According to SevenNet-0 (machine-learned potential), Ti3NbFe2 in P4/mmm has a lowest Γ-point phonon frequency excluding acoustic modes (imaginary reported as negative) of 76.83 cm^-1.
At the PBEsol level, AlBN2 in P-4m2 shows a lowest Γ-point phonon frequency excluding acoustic modes (imaginary reported as negative) of 230.7 cm^-1, an average high-frequency dielectric constant of 4.813, a directionally averaged long-wavelength refractive index of 2.194 and a double refraction (n_e − n_o) of -0.021.
According to PET-OMat-S (machine-learned potential), Fe5Pd in No. 164 has a lowest Γ-point phonon frequency excluding acoustic modes (imaginary reported as negative) of 18.24 cm^-1.
At the PET-OMat-S (machine-learned potential) level, Ni6CuAgGa4 in I4/mmm (remark: doubtful: it relaxed to a cell whose proportions differ from the given one's by over 8%) shows a lowest Γ-point phonon frequency excluding acoustic modes (imaginary reported as negative) of 60.11 cm^-1.